Computed values

(110) face of rutile TiO2 without adsorbates, etch step CCl4(g) → CCl2 (on 1 O) + 2 Cl (each on 1 Ti) (CCl4 breaking its C-Cl bond), 1.15 nm² cell; rev-vdW-DF2//r²SCAN+rVV10 (remark: not checked against measurements; sensitive to the slab's thickness; the saddle may be that of another motion); activation energy from the adsorbed state: 1.08 eV; relative energy of the transition state, with the separated reactants as zero: 0.50 eV; reverse barrier: 2.91 eV; overall barrier (largest rise from any state to a later one): 1.08 eV
Σ = 33 (225) symmetric tilt boundary about the [1-10] axis in fcc Rh; DFT (PBEsol) (remark: the same calculation in r2SCAN missed its lab check; a lower structure may exist); grain boundary formation energy: 1.205 J/m2
Rh4/Mo(110), unreacted with the surface; DFT (PBEsol) (remark: the same calculation in r2SCAN+rVV10 missed its lab check); energy of the heaped or upright form less the flat-lying form: 2.82 eV
(110)-oriented CuI surface, reaction Cu* + I* + 2 CO(g) → Cu vacancy + CuI(CO)2(g) at a top Cu atom (originally bonded to 3 I), 1.52 nm² cell; ωB97M-V//r²SCAN+rVV10 (remark: not checked against measurements; includes a rearrangement of the surface; the vacancy's form may be peculiar to r2SCAN+rVV10); ΔE_rxn per atom removed (overall reaction): 2.21 eV
SiOCN (amorphous, 11 at% H, model formula Si40O40N18C10H14), reaction Si-O + NH3 → Si-NH2 + H-O of one molecule with one Si-O bond, at one 1.62 Å bond picked as typical, with the attacked Si bonded to 3 O and 1 N, and the leaving O to 2 Si at an angle of 120° to the bond; r²SCAN+rVV10 (remark: not checked against measurements; the glass is a bond-switching model); encounter complex energy relative to the infinitely separated molecule and glass: -0.61 eV
amorphous SiO2 with 4.1 Si-CH3 per nm², recoil ejection of Si(CH3)2 from the surface, kick along the outward normal to the group Si(CH3)2 as a whole, which has 2 Si-O bonds to the surface and whose Si lies 2.64 Å below the highest atom, 1.45 nm² cell at 0 K, one trajectory after a recoil of 15.83 eV; r²SCAN molecular dynamics (remark: a learned potential made the glass); restoring force on the Si(CH3)2 group at t = 7.45 fs: 5.59 eV/Å; restoring force on the Si(CH3)2 group at t = 15.94 fs: 5.94 eV/Å; restoring force on the Si(CH3)2 group at t = 24.02 fs: 5.07 eV/Å; restoring force on the Si(CH3)2 group at t = 35.1 fs: 1.73 eV/Å; restoring force on the Si(CH3)2 group at t = 46.32 fs: 1.77 eV/Å; restoring force on the Si(CH3)2 group at t = 57.96 fs: 3.34 eV/Å
Pb impurity at the Σ5 (310)[001] symmetric tilt grain boundary in face-centered cubic Cu, one solute atom per 0.81 nm²; DFT (PBEsol) (remark: the same calculation in r2SCAN missed its lab check); ΔE_seg for the most stable segregation site, bulk Cu substitutional reference (negative = attractive): -1.42 eV
substitutional N at the O site in amorphous Ga2O3; HSE06 hybrid DFT (remark: a learned potential made the glass; not checked against measurements, and a related check on crystals missed); σ of ε(+1/-1) over sites: 0.25 eV; standard deviation of ε(+1/-1) − E_VBM across sites: 0.28 eV
amorphous 5:1:6 indium-gallium-zinc oxide, O atom (bonded to 2 In and 2 Zn; 2.09 Å from the defect) at an O vacancy holding one H (charge -1; as H on metal; the missing O was bonded to 2 In and 2 Zn; nearest metals Zn at 1.8 Å, In at 2.0 Å, Zn at 2.3 Å, In at 2.7 Å and In at 3.7 Å); r2SCAN meta-GGA (remark: such values missed their lab check; a learned potential made the glass; it may ionize in a larger cell; metals trap two of the electrons, and in HSE06 such forms are almost never as stable as charge +1); ¹⁷O quadrupole coupling constant (C_Q): 2.69 MHz; quadrupolar asymmetry parameter ηQ: 0.40
Si–Si cleavage through H3PO4-assisted water attack on Si(SiH3)F2-SiH3 (a molecular model of silicon) in aqueous solution, 3 further explicit waters, etchant at 1 mol/L, associative path; LC-ωPBE-D3(BJ)/SMD//B3LYP-D4 (remark: this method missed its lab check); effective activation Gibbs energy at 25 °C (maximum rise above the lowest preceding minimum, reactants included): 98.8 kJ mol⁻¹; log10 of the per-bond transition state theory rate in s⁻¹ at 25 °C in 1 M etchant: -4.5
a 2-atom Pt cluster on bare NiSi(010), in the setting Pnma, whose b is the shortest axis, lowest form found, including any reaction with the surface; r²SCAN+rVV10 (remark: this method missed its lab check; may include a change of the surface itself; it reacts with the surface, and a lower structure may well be missing; the thin slab distorts; the surface is metastable, as it has a lower form); per-atom dissociation energy of the supported cluster into isolated adatoms: 0.06 eV; energy per atom relative to the bulk metal: -1.06 eV; cohesive energy per atom of the adsorbed cluster, including its bonding to the surface, vs. free atoms (positive = bound): 7.17 eV
isolated neutral Ni–Hg atom pair, lowest electronic state found, relative to the separate atoms; scalar-relativistic r²SCAN (remark: not checked against measurements); V(r = 1.4 Å): 29.97 eV; V(r = 1.5 Å): 18.99 eV; V(r = 1.6 Å): 11.90 eV; V(r = 1.8 Å): 4.425 eV; V(r = 2 Å): 1.198 eV; V(r = 2.2 Å): -0.082 eV